{"formula": "Ru₂Ge", "sg": "Pnma", "xc": "MACE-MPA-0 (machine-learned potential)", "formation energy [eV per atom]": -0.09}
{"formula": "MnP-type palladium monosilicide", "sg": "Pnma", "xc": "SOGGA", "formation energy [eV per atom]": -0.68, "observed": "formation enthalpy -0.28 eV/atom"}